1. ordered PbZr0.5Ti0.5O3 (I4/m), biaxially strained by +1.5% in the (001) plane: DFT-LDA hole mass (harmonic mean over directions) 0.605 m_e, energy relative to the unstrained cell 5.124 meV/atom, mean in-plane stress, positive in tension 4.523 GPa
2. VNb4C2N3 (P-6m2), [11-20] axis strained by -2.25%, remaining dimensions unchanged: GGA-PBEsol density of states within about 0.2 eV of the Fermi level 0.471 states/eV per atom, energy relative to the unstrained cell 9.660 meV/atom, uniaxial stress, positive in tension -13.12 GPa
3. MoTiH (Cm), biaxially strained by -1.6% in the (100) plane: MACE-MPA-0 (machine-learned potential) volume 11 Å³ per atom
4. ordered W0.5Mo0.5STe (P3m1), biaxially strained by +1.5% in the (0001) plane: PBE+D3(BJ) energy relative to the unstrained cell 5.830 meV/atom, mean in-plane stress, positive in tension 3.045 GPa
5. cubic CdKF3 (Pm-3m): GGA-PBE bulk modulus 55 GPa
6. Al3InSc2N6 (Cm), biaxially strained by -4.5% in the (001) plane: r²SCAN (remark: doubtful) hole mass (harmonic mean over directions) 0.814 m_e
7. PbCu2O2 (I41/amd): GGA-PBE (remark: doubtful) hole mass (harmonic mean over directions) 1.065 m_e
8. Hf2Li6O7 (C2/c), -1.2% uniaxial strain parallel to [100]: SevenNet-0+D3(BJ) (machine-learned potential) volume 10 Å³ per atom
9. SmOCl (P4/nmm), +0.8% biaxial strain in the (110) plane: GGA-PBEsol magnetic moment 1.7 μB per atom
10. rock-salt InN: revPBE bulk modulus 150 GPa; vs experimental value: bulk modulus = 170 GPa (rocksalt)
11. MAX-phase GaMo2C: PET-OMat-S (machine-learned potential) volume 13 Å³ per atom
12. InAl7N8 (P3m1), +1% biaxial strain in the (10-10) plane: MACE-MPA-0+D3(BJ) (machine-learned potential) energy relative to the unstrained cell 2.231 meV/atom, mean in-plane stress, positive in tension 3.210 GPa
13. PtCrTe4 (P2/m), at 2 GPa: GGA-PBE density of states within about 0.2 eV of the Fermi level 0.351 states/eV per atom, spin polarisation near the Fermi level 10.42 %, largest spin moment on one atom 3.322 μB
14. ordered W0.5Mo0.5O3 (Pm): PET-OMAD-S (machine-learned potential) (remark: doubtful: it includes the strain energy of another functional's geometry) energy relative to the P21/m order with 0% unlike pairs -2.048 meV/atom
15. Ga2AlN3 (Fmm2): optB88-vdW electron effective mass 0.21 electron masses
16. HfGeSi2O8 (P3m1), at 3 GPa: r²SCAN volume 20 Å³ per atom